First-principles data

Compound, Functional, Remark, Spacing [Å]
monolayer GeSe on Ti(11-20), r²SCAN+rVV10, the sheet didn't stay whole, 0.903